First-principles data

We ran TASK on oxygen vacancy with incorporated nitrogen near the interface of amorphous HfO2 on amorphous SiO2, model 2 (distance from interface 1 into the amorphous HfO2: 0.3 Å) (remark: one site in one model; a metastable level in HSE06; the glass itself may hold the carrier; a nearby site is lower; a lower state of another sort isn't counted; the same calculation in HSE06 missed its lab check) and found that its Fermi level above the amorphous HfO2 VBM at which charge states +3 and +2 have equal formation energy is 0.54 eV.

We ran HISS on interstitial oxygen near the interface between amorphous HfO2 and the underlying amorphous Al2O3 (host: amorphous Al2O3, depth from interface 1: 1.9 Å, coordination at charge +2: 1 Al + 2 Hf, at charge -2: 2 Al + 1 Hf) (remark: one site in one model; the defect moves or rebonds away from this site; not converged with the cell's size; its depth differs with its charge; the same calculation in HSE06 missed its lab check) and found that its Fermi level above the amorphous HfO2 VBM at which charge states +2 and 0 have equal formation energy is 1.15 eV and its Fermi level above the amorphous HfO2 VBM at which charge states 0 and -2 have equal formation energy is 3.09 eV.